Computed values

- tetragonal BaCaNi₂Si₂ (P4mm), Lu substituting for Ba (Lu_Ba), 1 out of 4: r²SCAN+SOC electronic density of states near the Fermi level (within about 0.4 eV) 0.667 states/eV per atom
- tetragonal TiVPt₆ (P4/mmm): mBEEF volume 14.4 Å3/atom
- monoclinic Mg₄Mn₃CdS₄Te₄ (Cm): HSE06 hybrid DFT mean separation ⟨d⟩ between cadmium and its 4 closest neighbors 2.706 angstrom, mean separation ⟨d⟩ between manganese and its 4 closest neighbors 2.632 angstrom
- BaSbAsO6 (P312): r2SCAN meta-GGA average electron effective mass 0.45 m₀
- Ba7Al13 (P-3m1), La substituting for Ba (site 2 of 4), 1 in 14: r2SCAN meta-GGA electronic density of states near the Fermi level (within about 0.4 eV) 0.442 states/eV per atom
- cherepanovite (rhodium monoarsenide), (100) surface, thickness t = 11.2 Å: TM electron work function 4.92 eV
- K2Na3AuO4 (C2/m), neutral K interstitial, 30-atom cell: r2SCAN meta-GGA maximum host-atom displacement 0.606 angstrom
- tetragonal Cu₂InBi₂Se₂O₄ (I4/mmm), Sn substituting for Bi (Sn_Bi), 1 out of 8: r2SCAN meta-GGA (remark: doubtful: it includes the strain energy of another functional's geometry) substitution energy E_sub 0.09 eV
- rhombohedral SrAu₄CuGa₂ (R3̄m), Cd substituting for Cu (Cd_Cu), 1 out of 4: r2SCAN meta-GGA substitution energy E_sub -0.02 eV
- monoclinic BaHBr₂ (P2/m), Eu substituting for Ba (Eu_Ba) (10-fold site), 1 out of 8: PBEsol+SOC net magnetic moment of the simulation cell (spin only) 6.963 μ_B, maximum site-projected spin moment 6.672 μ_B, maximum absolute m_orb over all atomic sites 0.018 μ_B
- monoclinic zirconium ditelluride(010) surface (C2/m), thickness t = 3.9 Å: optB88-vdW (remark: doubtful: it includes the strain energy of another functional's geometry) E_surf 0.51 J/m2
- tetragonal Sr₂Au₃Zn₄Sn (P4̄m2), neutral missing Zn atom (v_Zn) (site 2 of 3), 30 atoms per supercell, pure elements as reference: optPBE-vdW (remark: doubtful: it includes the strain energy of another functional's geometry) ΔEf 0.61 eV
- tetragonal Hf₃Ge₂ (P4/mbm), Ru substituting for Ge (Ru_Ge), 1 out of 12: rev-vdW-DF2 electronic density of states near the Fermi level (within about 0.4 eV) 0.662 states/eV per atom
- trigonal CsCdTlCl₆ (P312): HSE06 hybrid DFT ΔHf -1.27 eV/atom
- monoclinic Cd₂SSe (Pm), neutral interstitial Li atom (Liᵢ), 24 atoms per supercell, pure elements as reference: DFT (PBEsol) ΔEf -0.42 eV
- tetragonal Sr₂ZrAlO₆ (I4/mmm), S substituting for O (S_O), 1 out of 18: vdW-DF-cx (remark: doubtful: it includes the strain energy of another functional's geometry) substitution energy E_sub 3.69 eV